First-principles data

Q: What does hybrid DFT (HSE06) give for a vacancy–C defect pair (v_Al–C_Al) in sapphire (Al2O3) (charge +1, spin 3/2, about C1 symmetry, nucleus: O with 4 Al at 1.87 to 2.01 Å, 6.79 Å from the atom with the most spin) (remark: a state with opposed spins is lower; the ground state is unsure)?
A: The local p-channel spin population (PAW-sphere projection) is 0.115 electrons.

Task: estimate the HSE06-D3//r2SCAN+rVV10 result for fluorinated m-ZrO2(-111) (18.0 F/nm²) with adsorbed C2H6 (intact molecule, surface coverage 0.75 nm^-2) (remark: not checked against measurements; the surface is metastable, as it has a lower form).
Answer: ΔE_ads (negative means binding) -0.29 eV

Task: estimate the DFT (r2SCAN) result for a Zn atom (neighbours O at 1.88, 1.94 and 1.94 Å; nearest metal Ga at 2.80 Å; 2.35 Å from the defect) at an O vacancy holding one H (charge 0; as H on metal; the missing O was bonded to 1 Ga and 3 Zn; nearest metals Zn at 1.7 Å, Zn at 2.0 Å, Ga at 2.2 Å, Zn at 2.3 Å and Ga at 3.3 Å) in a-Ga-Zn-O (cation ratio Ga:Zn = 1:1) (remark: a learned potential made the glass; this form is never the stable one in HSE06).
Answer: s-orbital spin population in the atom's PAW sphere 0.009 electrons, l = 1 projected spin population in the atom's PAW augmentation sphere 0.019 electrons and d spin density integrated over the atom's PAW sphere 0.023 electrons

Q: What does rev-vdW-DF2//r2SCAN+rVV10 give for the reaction Ru(tmm)(CO)3 → Ru(tmm)(CO)2* + CO (Ru(tmm)(CO)3 = tricarbonyl(trimethylenemethane)ruthenium) at a full inhibitor layer of dichlorodimethylsilane (bound by SiMe2Cl2 + H* → SiC2H6Cl* + HCl; 2.6 per nm²), less one molecule per cell, on NH2/NH-terminated amorphous Si3N4 (4.3 NH2/nm², 4.3 NH/nm²) (supercell area of 1.16 nm²) (remark: not checked against measurements; its edge-sharing tetrahedra may be unusually reactive; one patch of a glass that a learned potential made; the slab has a lower form)?
A: The reaction energy with the products still adsorbed, referenced to the separated reactants is 0.94 eV and the reaction energy between isolated reactants and isolated products is 1.03 eV.

Q: What does r2SCAN + SOC + Boltzmann transport with a constant relaxation time give for hexagonal Zr5AgSb3 (space group P6_3/mcm) (structure optimized with r2SCAN) (remark: the same calculation in r2SCAN missed its lab check on Hall coefficients for a constant mean free path; so anisotropic that a polycrystal's value can lie far from the mean)?
A: The ordinary Hall coefficient R0 at 295 K in a weak field parallel to a (negative for electron-like carriers) is -2.71 ×10⁻¹⁰ m³/C, the initial slope dρ_H/dB of the ordinary Hall resistivity at 295 K for B ∥ c (negative if electron-like) is -25.9 ×10⁻¹⁰ m³/C and the ordinary Hall coefficient R0 in the weak-field limit at 295 K, averaged over directions (negative for electron-like carriers) is -10.4 ×10⁻¹⁰ m³/C.

Q: What does rev-vdW-DF2 give for the reaction cyclo[CH(SiI3)CHCHCHCH]* → (Cp)* + SiI3* on Sc/Si-terminated ScSi(010) (axes c < a < b) (remark: this method missed its lab check; it probably has a faster way to split; only an estimate, as no saddle converged; a reactant or product has no intact minimum)?
A: The transition-state energy referenced to the vapor-phase reactant is -1.48 eV.

Q: What does r2SCAN+rVV10 give for a Mn monomer on Cu(111)?
A: The minimum adatom–Cu distance in the ground-state adsorption geometry is 2.47 Å, the adatom z coordinate at its ground-state site, with the clean surface's topmost atom at z = 0 is 1.95 Å, the net Bader charge at the lowest-energy adsorption site is 0.59 e, the absolute value of the Hirshfeld-projected spin moment on the adatom, most stable site is 4.87 μ_B and the ΔE(hcp − fcc) is 0.006 eV.

Q: What does PBE0-D3(BJ)//ωB97X-D3(BJ) give for gaseous RuCl3⁺ (triplet, cation of: ruthenium trichloride)?
A: The electronic energy of the S = 2 state relative to the S = 1 state is 0.07 eV.

Q: What does transition-state theory on r2SCAN+rVV10 give for a single platinum adatom on platinum (111) with a quarter-monolayer oxygen coverage (remark: not checked against measurements; the adatom is metastable, as it's lower once it enters or rearranges the surface; the program warned about an electronic state; the added element's arrangement is assumed; the prefactor is assumed, and may be tenfold off)?
A: The rate constant k_hop(25 °C) per path, easiest direction is 3.1 s⁻¹, the rate constant k_hop(100 °C) per path, easiest direction is 1100 s⁻¹, the rate constant k_hop(250 °C) per path, easiest direction is 1.1e+06 s⁻¹ and the rate constant k_hop(400 °C) per path, easiest direction is 5e+07 s⁻¹.

Q: What does RPBE + transition-state theory with r2SCAN vibrations give for rhombohedral Al5Mo (space group R-3c) (no deviation from stoichiometry) (remark: the same calculation in r2SCAN missed its lab check on diffusion in compounds; a lower path may exist)?
A: The Ea of Al net-transport diffusivity (not tracer) at 300 °C, ∥ c is 1.38 eV, the lg D of Al parallel to c at 100 °C, mass-transport diffusivity rather than tracer diffusivity, D in cm² s⁻¹ is -20.2, the lg D of Al parallel to c at 300 °C, mass-transport diffusivity rather than tracer diffusivity, D in cm² s⁻¹ is -13.7 and the lg D of Al parallel to c at 400 °C, mass-transport diffusivity rather than tracer diffusivity, D in cm² s⁻¹ is -12.0.

Q: What does ωB97X-D3(BJ) give for gaseous PdCl2⁺ (quartet, cation of: palladium dichloride)?
A: The Hirshfeld charge on Pd is 0.82 e, the per-atom Cl Hirshfeld charge is 0.09 e, the spin population (Hirshfeld) of the palladium atom is 1.42 and the Hirshfeld spin population per Cl atom is 0.79.

Q: What does harmonic transition-state theory on optB88-vdW//rev-vdW-DF2 give for MoCl5* → MoCl4* + Cl* on Mo(110) precovered with 3.6 C2H5/nm² (A = 1.12 nm²) (remark: the same calculation in rev-vdW-DF2 missed its lab check on clean surfaces' barriers; the layer rearranges into a higher form than its reference, and a lower one may exist; it may split as it lands; only an estimate, as no saddle converged; may be too fast, as any rise to the separated fragments isn't counted; further bonds break past the saddle)?
A: The log10(kf/s⁻¹) at 200 °C is 9.9, the log10(kf/s⁻¹) at 300 °C is 10.4 and the log10(kf/s⁻¹) at 400 °C is 10.7.

Q: What does B2GP-PLYP-D3(BJ)//ωB97X-D3(BJ) give for the gas-phase dissociative ionization e⁻ + GeCl3(acac) → GeCl3 + acac⁺ (rearranged) + 2 e⁻ (acac: acetylacetonato) (remark: not checked against measurements)?
A: The minimum energy thermochemically required for the reaction at 0 K is 11.47 eV.

Task: estimate the r2SCAN+rVV10 result for the Ruddlesden–Popper (RP) compound Sr3Zr2O7 ((001) film at -2% biaxial strain, space group Cmc21) (remark: not checked against measurements).
Answer: calculated band gap 4.42 eV

Q: What does rev-vdW-DF2//r2SCAN+rVV10 give for GeCl4 adsorbed on fluorinated monoclinic HfO2(-111), with 18.3 F per nm² (coverage 0.76 per nm², intact) (remark: not checked against measurements; the surface is metastable, as it has a lower form)?
A: The ΔE_ads (negative means binding) is -0.36 eV.

Task: estimate the hybrid DFT (HSE06) result for P substituting for Ga in CuAu-ordered Ga0.5Al0.5As (atomically ordered alloy).
Answer: (2+/+) defect level above the top of the valence band 0.78 eV, (2+/+) defect level below the bottom of the conduction band 1.07 eV, (+/0) defect level above the top of the valence band 1.07 eV, (+/0) defect level below the bottom of the conduction band 0.78 eV, (0/-) defect level above the top of the valence band 1.72 eV and (0/-) defect level below the bottom of the conduction band 0.13 eV

Q: What does transition-state theory on rev-vdW-DF2//r2SCAN+rVV10 give for the reaction [C6H17N2Si]* + Hf(NMe2)4 → NMe2* + [C6H17N2Si]Hf(NMe2)3* (Hf(NMe2)4 = tetrakis(dimethylamido)hafnium) at a full inhibitor layer of bis(dimethylamino)dimethylsilane (bound by SiMe2(NMe2)2 → SiC6H17N2* + ½ H2; 1.9 per nm²) on bare Ru(0001) (1.57 nm² cell, gas at 10 Pa) (remark: not checked against measurements; from a constrained structure, not a true saddle; with estimated vibrations)?
A: The log10 of the first-order rate constant for reaction of the adsorbed species, in s⁻¹, at 250 °C is -15.5.

Q: What does ωB97M-V//ωB97X-D3(BJ) give for the gas-phase dissociative ionization e⁻ + AlF3(thf) → AlF3 + THF⁺ + 2 e⁻ (thf: tetrahydrofuran) (remark: not checked against measurements)?
A: The minimum energy thermochemically required for the reaction at 0 K is 10.89 eV.

Task: estimate the r2SCAN-D4//ωB97X-D3(BJ) result for the gas-phase ion-pair formation e⁻ + Hf(CF3)(OMe)3 → Hf(CF3)(OMe)2⁺ (rearranged) + OCH3⁻ + e⁻ (remark: not checked against measurements).
Answer: minimum energy thermochemically required for the reaction at 0 K 8.69 eV

Task: estimate the r2SCAN molecular dynamics result for the recoil ejection of SiF from the surface of Si(111) with an on-top H monolayer (one per top Si) in which F replaces H at an areal density of 5.2 nm⁻² (single trajectory, recoil energy 7.459 eV, whole SiF group kicked along the outward surface normal, 3 Si–Si bonds to the surface, group's Si atom 1.62 Å below the topmost atom, 1.15 nm² cell, 0 K).
Answer: instantaneous restoring force experienced by the SiF moiety at time 146.8 fs 0.31 eV/Å

Q: What does r2SCAN ΔSCF give for a Ga atom (with a share of the trapped electrons; neighbours O at 1.87, 1.93 and 1.98 Å; nearest metal Zn at 2.39 Å; 4.47 Å from the defect) at interstitial H (charge -1; as a hydroxyl; nearest metals Ga at 2.4 Å, Zn at 2.5 Å, Zn at 2.6 Å, In at 2.7 Å and In at 2.8 Å) in a-InGaZnO4 (cooling rate 3 K/ps) (remark: not checked against measurements; a learned potential made the glass; metals trap two of the electrons, and in HSE06 such forms are almost never as stable as charge +1; includes a lasting rearrangement of the glass; without the cell's charged background, about 0.2 eV higher per unit of positive charge)?
A: The Ga 2p core-level shift (CLS) from the mean Ga binding energy in the pristine film is -0.07 eV.

Q: What does PBEsol on rescaled RPBE geometries give for the O interstitial in cubic Ni (space group Fm-3m) (ferromagnetic, p(O2) = 1 bar, assuming no compound formation) (remark: the same calculation in RPBE missed its lab check on heats of solution)?
A: The common logarithm of the equilibrium O-to-host atom ratio in solid solution at 100 °C is -11.2, the common logarithm of the equilibrium O-to-host atom ratio in solid solution at 400 °C is -8.3 and the common logarithm of the equilibrium O-to-host atom ratio in solid solution at 800 °C is -6.8.

Task: estimate the rev-vdW-DF2 result for the reaction Ru(Me-amd)* → Ru(CH3NC(CH3)NCH2)* + H* on Al-terminated RuAl(100) (Me-amd: N,N'-dimethylacetamidinate) (remark: the barrier may be too low, as DFT didn't follow the whole path).
Answer: C–H distance in the transition state, breaking bond 1.53 Å, imaginary frequency of the transition state (magnitude, rigid slab) 839 1/cm, net Bader charge of the adsorbate at the transition state -1.93 e and ZPVE correction to the forward barrier height -0.16 eV

Task: estimate the B2GP-PLYP-D3(BJ)//ωB97X-D3(BJ) result for the gas-phase dissociative ionization e⁻ + Ru(EtCp)(CO)2 → Ru(EtCp)(CO)⁺ + CO + 2 e⁻ (remark: not checked against measurements).
Answer: minimum energy thermochemically required for the reaction at 0 K 8.66 eV

Task: estimate the optB88-vdW//rev-vdW-DF2 result for the reaction Ni(iPr-amd)2* + H* → Ni(iPr-amd)* + HiPr-amd* on Al/Ni-terminated NiAl(110) (HiPr-amd: N,N'-diisopropylacetamidine, iPr-amd: N,N'-diisopropylacetamidinate) (remark: the same calculation in rev-vdW-DF2 missed its lab check; the saddle is only one stage's, and another may be higher; DFT didn't follow the whole path).
Answer: activation energy Ea (reference: reactants adsorbed separately) 0.55 eV

Q: What does scalar-relativistic r2SCAN give for a pair of neutral P and Cu atoms in vacuum (lowest electronic state found, unrestricted calculation)?
A: The excess of α over β electrons at an interatomic distance of 0.8 Å is 2, the excess of α over β electrons at an interatomic distance of 0.9 Å is 2, the excess of α over β electrons at an interatomic distance of 1 Å is 2, the excess of α over β electrons at an interatomic distance of 1.1 Å is 2, the excess of α over β electrons at an interatomic distance of 1.2 Å is 2 and the excess of α over β electrons at an interatomic distance of 1.3 Å is 2.

Q: What does transition-state theory on r2SCAN-D4//PBE0-D3(BJ) give for the gas-phase reaction Hf(NEt2)(OMe)3 → Hf(NHEt)(OMe)3 + C2H4 (remark: not checked against measurements)?
A: The log10 of the high-pressure-limit rate constant in s⁻¹ at 200 °C is -16.3, the log10 of the high-pressure-limit rate constant in s⁻¹ at 300 °C is -11.1 and the log10 of the high-pressure-limit rate constant in s⁻¹ at 400 °C is -7.5.

Q: What does hybrid DFT (HSE06) give for Li and P co-doped wurtzite AlN (16.7% and 16.7% of cation sites, respectively) (0 GPa, Al32Li8P8N48 quasirandom supercell, single configuration) (remark: the same calculation in r2SCAN+rVV10 missed its lab check)?
A: The ε∞ (E ⊥ c) is 4.31 and the ion-clamped dielectric constant parallel to c is 4.48.

Task: estimate the r2SCAN+rVV10 result for a shorted capacitor of tetragonal (P4mm) KNbO3 (001) between Pt(001) electrodes (17 cation planes thick, ending in KO, fcc Pt strained to fit the film, abrupt single-domain model) (remark: not checked against measurements).
Answer: out-of-plane electric field E_film (negative if opposed to the polarization P) -2.7 MV/cm

Q: What does rev-vdW-DF2 on r2SCAN+rVV10 geometries give for one Xe atom in hydrogenated amorphous silicon carbonitride (a-SiCN:H, 39 at.% H, Si36N22C28H54 cell) (in the limiting constriction of one cell, whose centre lies 1.57 Å from the nearest atom of the undistorted network, shortest contact 2.81 Å for Xe···H) (remark: not checked against measurements; the glass is a bond-switching model)?
A: The activation energy for permeation, from the gas phase to the top of the easiest path through the glass is 0.53 eV and the activation energy for diffusion, from the most stable site to the top of the easiest path through the glass is 0.87 eV.

Task: estimate the harmonic transition-state theory on r2SCAN+rVV10//rev-vdW-DF2 result for the formation of Hhfac* and NH2* from hfac* and NH3* on Ir(211) (Hhfac: hexafluoroacetylacetone (enol), hfac: hexafluoroacetylacetonate) (remark: the same calculation in rev-vdW-DF2 missed its lab check on barriers; a lower minimum lies just before the saddle).
Answer: log10 of the forward reaction rate per site in s⁻¹ at unit coverages and 200 °C -0.2, log10 of the forward reaction rate per site in s⁻¹ at unit coverages and 300 °C 2.0 and log10 of the forward reaction rate per site in s⁻¹ at unit coverages and 400 °C 3.5

Q: What does PBE0-D3(BJ) give for gaseous Hf(iBu)(OMe)3?
A: The interatomic distance between the central hafnium atom and the carbon atom of the ligand is 2.235 Å, the interatomic distance between the central hafnium atom and the oxygen atom of the ligand is 1.909 Å, the IAO atomic charge at the Hf centre is 1.51 e and the Bader partial charge on the Hf centre is 2.56 e.